DFT results

According to r2SCAN-D4//ωB97X-D3(BJ), the gas-phase dissociation SiF3(NiPr2) → SiF3 + NiPr2 (remark: not checked against measurements) has a bond dissociation energy at 0 K of 4.16 eV. According to ωB97M-V//ωB97X-D3(BJ), the gas-phase dissociation AsH2(OtBu) → AsH(OtBu) + H (remark: not checked against measurements) has a bond dissociation energy at 0 K of 2.88 eV. According to PBE0-D3(BJ)//ωB97X-D3(BJ), the gas-phase dissociation SiH3(OMe) → SiH2(OMe) + H (remark: not checked against measurements) has a bond dissociation energy at 0 K of 3.71 eV. According to CCSD(T)//ωB97X-D3(BJ), the reaction Pt(OH)(g) → Pt(g) + OH(g) (remark: not checked against measurements; a ground state's spin is unsure) has a bond dissociation energy at 0 K of 3.07 eV. At the PBE0-D3(BJ)//ωB97X-D3(BJ) level, the gas-phase dissociation SnHMe → SnH + CH3 (remark: not checked against measurements) shows a bond dissociation energy at 0 K of 2.26 eV. At the ωB97M-V//ωB97X-D3(BJ) level, the splitting of a free VOCl$_3$ molecule into neutral VOCl$_2$ and Cl fragments (remark: not checked against measurements; unsure, as CCSD(T) disagrees) shows a bond dissociation energy at 0 K of 3.02 eV. At the ωB97M-V//ωB97X-D3(BJ) level, the dissociation of gaseous Mg(CF$_3$)$_2$ into Mg(CF$_3$) and CF$_3$ (remark: not checked against measurements) shows a bond dissociation energy at 0 K of 2.87 eV. According to CCSD(T)//ωB97X-D3(BJ), the splitting of a free GaH$_3$(CO) molecule into neutral GaH$_2$(CO) and H fragments (remark: not checked against measurements) has a bond dissociation energy at 0 K of 3.30 eV.